Computed values

Compound; Case; Theory; Result
CH3CH2OH on clean Co(0001); adsorbed as the whole molecule, 1.19 per square nanometre; rev-vdW-DF2; shortest bond from adsorbate O to surface Co 2.14 Å
H2O adsorbate on the Co/Si-terminated CoSi2(110) facet; -; rev-vdW-DF2; "shortest bond from adsorbate O to surface Co 2.17 Å; O-H bond length within the adsorbate 0.98 Å"